First-principles data

transition-state theory on HSE06-D3(BJ)//r²SCAN+rVV10 predicts that 1-hexene adsorbed on methylated a-SiO2 (SiOCH model) with 2.8 Si-CH3 and 1.4 OH per nm² (1.45 nm² cell) (remark: not checked against measurements; one patch of a glass that a learned potential made; the slab may have a lower form) has an Arrhenius activation energy Ea,des for desorption of the intact molecule, T = 250 °C of 0.65 eV, a log10 of the first-order rate constant for molecular desorption in s⁻¹ at 150 °C of 9.3, a log10 of the first-order rate constant for molecular desorption in s⁻¹ at 250 °C of 10.8, a log10 of the first-order rate constant for molecular desorption in s⁻¹ at 350 °C of 11.8 and a log10 of the first-order rate constant for molecular desorption in s⁻¹ at 450 °C of 12.5.
B2GP-PLYP-D3(BJ)//ωB97X-D3(BJ) gives gaseous Ru(Me-amd)⁺ (triplet, cation of: (N,N'-dimethylacetamidinato)ruthenium) (remark: the singlet is spin-contaminated, so the true gap is probably about twice this) an electronic energy difference (singlet minus triplet) of 0.34 eV.
B2GP-PLYP-D3(BJ)//ωB97X-D3(BJ) predicts that the gas-phase dissociative ionization e⁻ + SbMe2(NCO) → SbMe2 + NCO⁺ + 2 e⁻ (remark: not checked against measurements) has a 0 K thermochemical threshold energy of 15.35 eV.
r²SCAN+rVV10 predicts that the reaction O-[C2H6ClSi]* + MoCl5 → O-MoCl4* + [C2H6ClSi]Cl at a full inhibitor layer of dichlorodimethylsilane (bound by SiMe2Cl2 + H* → SiC2H6Cl* + HCl; 3.6 per nm²), less one molecule per cell, on a-Al2O3 with an OH site density of 7.2 sites/nm² (1.11 nm² cell) (remark: an unconfirmed saddle; one patch of a glass that a learned potential made; the slab has a lower form) has a reacting Si-Cl distance at the transition state of 2.29 angstrom, a reacting Mo-O distance at the transition state of 1.94 angstrom, a reacting Si-O distance at the transition state of 1.94 angstrom and a reacting Mo-Cl distance at the transition state of 2.49 angstrom.
HSE06 + transition-state theory with a kT/h prefactor gives dangling bond on a silicon atom with two nitrogen and one oxygen nearest neighbors, in the vicinity of the Si4O5N2/Si(001) interface (4.1 Å into the amorphous Si4O5N2 from interface 1, total charge 0, reaction: Si-H + H2O → Si-OH + H2) (remark: one path at one site in one model; an end point may not be fully relaxed; not checked against measurements) a log10 k_−1 (k_−1 in s⁻¹, reverse step, ZPE-corrected) at 125 °C of -14.5 and a log10 k_−1 (k_−1 in s⁻¹, reverse step, ZPE-corrected) at 400 °C of -3.0.
r²SCAN predicts that diffusion of interstitial B in tetragonal copper dialuminide (CuAl2) [#140] (at the highest saddle for diffusion in three dimensions, B next to 2 Al and 2 Cu) has a nearest B–Al separation of 2.03 angstrom, a nearest B–Cu separation of 2.06 angstrom, a separation of the boron atom from the closest ideal B-neighboring aluminum lattice site of 1.43 angstrom and a B hop length of 2.15 angstrom.
HSE predicts that Al at the Si position (Al(Si)) in sinoite (disilicon dinitride oxide) (charge +1, spin 1, about C1 symmetry, nucleus: O with 2 Si at 1.61 to 1.64 Å, 2.71 Å from the atom with the most spin) has a p-projected spin magnetization within the atom's PAW sphere of 0.028 electrons.
r²SCAN with HSE06 band edges predicts that Zn at the C position (Zn(C)) in zinc-blende silicon carbide (in the growth that favours it most, with chemical potentials relative to the elements of 0 eV for Zn and -0.59 eV for C) (remark: not converged with the cell's size; not checked against measurements) has a ΔEf(q = +2) with the Fermi energy at the VBM of 3.86 eV, a ΔEf(q = +1) with the Fermi energy at the VBM of 4.88 eV, a ΔEf(q = 0) with the Fermi energy at the VBM of 6.76 eV, a ΔEf(q = -1) with the Fermi energy at the VBM of 9.07 eV, a ΔEf(q = -2) with the Fermi energy at the VBM of 12.01 eV and a formation energy for EF in the middle of the band gap of 5.99 eV.
HSE predicts that wz-GaN:Li,Si with 4.17% Li and 8.33% Si as percentages of all cation sites (stress-free, one quasi-random Ga42Si4Li2N48 cell) (remark: not checked against measurements) has a squared thickness-mode coupling factor k_t² of 1.7 %.
rev-vdW-DF2 gives the transition state for H penetration into the Si-terminated CoSi2(111) surface (the most weakly bound atom of an adsorbed layer of 10.1 H atoms/nm² (5 per cell), with the others left on the surface, between its most stable site up to 2.58 Å deep and that 2.58 to 5.16 Å deep) a lower transverse-mode frequency of hydrogen in the rigid-lattice approximation of 1142 cm-1 and a ν⊥(H) (higher of two modes perpendicular to the path, fixed host) of 1727 cm-1.
r²SCAN+rVV10 gives Ta(NMe2)5 adsorbed on amorphous Si3N4 with 4.3 NH2 and 4.3 NH per nm² (coverage 0.86 per nm², intact) (remark: one small patch, and a learned potential made the glass; the surface is metastable, as it has a lower form) a d_min(H···N) for N-H···N hydrogen bonds donated by the surface of 2.37 angstrom, a largest Δr(Ta–N) upon adsorption of 0.038 angstrom and a largest Δr(C–H) upon adsorption of -0.014 angstrom.
r²SCAN+rVV10 predicts that the reaction AcOH → OAc* + H* (by O-H scission; AcOH = acetic acid) on a-Ta2O5 with an OH site density of 4.7 sites/nm² (1.27 nm² cell) (remark: one patch of a glass that a learned potential made; the slab has a lower form) has an interatomic distance across the newly formed H–O bond in the relaxed product of 1.02 angstrom and an interatomic distance across the newly formed O–Ta bond in the relaxed product of 2.01 angstrom.
GGA-PBEsol gives a freestanding (110) thin film (t = 0.2 nm) of cubic cobalt aluminide (CoAl) [#221] (1 atomic layer) (remark: this method missed its lab check on elements' work functions) a WF of 4.65 eV.
r²SCAN gives the Au–vacancy pair (V(Ti)–Au(Ti)) in hexagonal close-packed titanium (in the lowest form on its migration path) a local magnetic moment on the solute atom of 0.0 μB and a difference in total spin moment between the defective and perfect supercells, M(defect) − M(perfect) of 0.4 μB.
r²SCAN+rVV10 predicts that Nb substituting for Se in free-standing monolayer 2H-WSe2 has a ground-state charge for electron chemical potential at midgap of 0.00 e.
r²SCAN (VASP) gives C interstitial at the (111) ISF in cubic ruthenium metal (Ru) [#225] (remark: not checked against measurements) a segregation energy at the lowest-energy site in the fault (negative = bound) of 1.021 eV and a segregation energy at the lowest-energy site near the fault (negative = bound) of 0.105 eV.
r²SCAN-D4//PBE0-D3(BJ) predicts that the gas-phase reaction B(OEt)3 + NH3 → B(NH2)(OEt)2 + EtOH (remark: not checked against measurements; the barrier from the reactants' complex may be much higher) has a one-step activation enthalpy at 298 K relative to the separated reactants of 93.0 kJ mol⁻¹.
TASK predicts that indium vacancy with incorporated hydrogen near the interface between amorphous Al2O3 and the amorphous In3GaZn2O8 beneath it (2.3 Å into the amorphous In3GaZn2O8 from interface 1) (remark: one site in one model; a metastable level in HSE06; the glass itself may hold the carrier; the same calculation in HSE06 missed its lab check) has an Et − Ev (0/-1), a-In3GaZn2O8 of 1.23 eV.
r²SCAN ΔSCF on r²SCAN+rVV10 geometries predicts that an O atom (bonded to Ru, and to Si of the surface; one of 2 alike) of intact adsorbed RuO4 on hydrogen-passivated Si(111) surface with one H per outermost Si atom (coverage 0.87 per nm²) (remark: not checked against measurements; at best metastable, as a reacted form is lower; a bond of the surface opens) has an O 1s initial-state shift vs. Ru-bound O in RuO4(g) of -1.92 eV.
scalar-relativistic LDA predicts that a neutral He atom interacting with a neutral Rb atom in vacuum (lowest electronic state found, relative to the separate atoms) (remark: not checked against measurements) has an interaction energy ΔE_int at 1.3 Å of 9.003 eV, an interaction energy ΔE_int at 1.4 Å of 6.349 eV, an interaction energy ΔE_int at 1.5 Å of 4.444 eV, an interaction energy ΔE_int at 1.6 Å of 3.089 eV, an interaction energy ΔE_int at 1.8 Å of 1.473 eV and an interaction energy ΔE_int at 2 Å of 0.704 eV.
HISS gives HfO2 on Si(001) with a SiO2 interlayer (interface 2, the first interface of SiO2 with HfO2) (remark: one small model of the interface; the same calculation in HSE06 missed its lab check) a ΔEV, EV(a-SiO2) − EV(a-HfO2) of -0.39 eV and a conduction band offset, EC(a-HfO2) − EC(a-SiO2) of -1.79 eV.
one-shot HSE06 on r²SCAN+rVV10 orbitals and geometries gives an unsupported AlN(110) film (NaCl structure, Fm-3m, 6 cation layers) (bare) (remark: not checked against measurements; the k-mesh can miss a band edge) an average bulk-based EA of the two surfaces of 0.17 eV.
r²SCAN+rVV10 gives DMAC (AlMe2Cl) on bare GaP(110) (coverage 0.80 per nm², intact) (remark: this method missed its lab check) an adsorption energy referenced to ½ [Me2AlCl]2 of -1.09 eV.
HSE gives interstitial As in YAl3N4 [Cm] (an ordered alloy) (remark: this charge state isn't settled) a minimum As–N interatomic distance in charge state +3 of 1.88 angstrom, a minimum As–N interatomic distance in charge state +1 of 1.87 angstrom, a minimum As–N interatomic distance in charge state 0 of 1.84 angstrom and a minimum As–N interatomic distance in charge state -2 of 1.98 angstrom.
scalar-relativistic LDA predicts that a neutral Mg atom interacting with a neutral Nb atom in vacuum (lowest electronic state found, relative to the separate atoms) (remark: not checked against measurements) has an interaction energy ΔE_int at 1.1 Å of 63.77 eV, an interaction energy ΔE_int at 1.2 Å of 42.44 eV, an interaction energy ΔE_int at 1.3 Å of 28.22 eV, an interaction energy ΔE_int at 1.4 Å of 18.94 eV, an interaction energy ΔE_int at 1.5 Å of 12.82 eV and an interaction energy ΔE_int at 1.6 Å of 8.880 eV.
r²SCAN+rVV10 predicts that Y-substituted HfO2 in the monoclinic P21/c structure (6.25% of cation sites, filled layer by layer in adjacent planes normal to the polar phase's c axis) with charge-balancing vacancies on 1.56% of the O sublattice (stress-free, Hf30Y2O63 cell) (remark: not checked against measurements) has an average ion-clamped dielectric constant ε∞ of 4.51.
transition-state theory on r²SCAN+rVV10 gives the reaction MoO2Cl2 → MoOCl2* + O* at a full inhibitor layer of (dimethylamino)trimethylsilane (bound by SiMe3(NMe2) → SiC5H14N* + ½ H2; 2.0 per nm²) on clean Co(0001) (1.47 nm² cell, gas at 10 Pa) (remark: not checked against measurements; its electronic state is in doubt; with estimated vibrations) a log₁₀ of the Arrhenius prefactor for the surface reaction starting from the adsorbed state, in s⁻¹, at 400 °C of 13.2 and a log10[k(400 °C)/s⁻¹] for the adsorbed precursor state reacting of 5.9.
r²SCAN predicts that hydrogen interstitial (H_i) in a-InGaZnO4 quenched at a rate of 270 K/ps (charge +1, as a hydroxyl whose O is bonded to Zn at 2.02 Å, In at 2.17 Å, In at 2.41 Å, with the next O 1.84 Å from H) (remark: a learned potential made the glass; this method's wavenumbers just missed their lab check) has an O-H stretching vibration wavenumber without anharmonic correction of 3340 cm-1, a R_O-H of 0.985 angstrom and a QTAIM charge of H of 0.60 e.
r²SCAN+rVV10 with HSE06 band edges predicts that Ta at an interstitial site (Ta(i)) in zinc-blende ZnTe (in the growth that favours it most, with chemical potentials relative to the elements of 0 eV for Ta) (remark: a lower state may be missing; not checked against measurements) has a ΔEf(q = +2) with the Fermi energy at the VBM of 1.75 eV, a ΔEf(q = +1) with the Fermi energy at the VBM of 3.02 eV, a ΔEf(q = 0) with the Fermi energy at the VBM of 4.79 eV, a ΔEf(q = -1) with the Fermi energy at the VBM of 7.03 eV and a formation energy for EF in the middle of the band gap of 4.07 eV.
RPBE on r²SCAN geometries gives Al on W's site in W [Pm-3n] (the lowest of the inequivalent sites) (remark: not checked against measurements) a solution energy of Al relative to bulk Al of 0.16 eV.
non-spin-polarized r²SCAN+rVV10//rev-vdW-DF2 predicts that CHCHCHCCH* → CHCHCHC* + CH* on CoSi(100) (remark: the same calculation in rev-vdW-DF2 missed its lab check; these minima needn't be the lowest) has a forward activation energy from the local minimum immediately preceding the transition state of 1.286 eV and a reverse barrier from the local minimum just after the transition state of 1.010 eV.
B2GP-PLYP-D3(BJ)//ωB97X-D3(BJ) gives gaseous Ni(OMe)2 (name: dimethoxonickel) (remark: not checked against measurements; spin-contaminated) an EA_v of 1.26 eV, an adiabatic EA of 1.78 eV and a vertical detachment energy of the anion of 2.07 eV.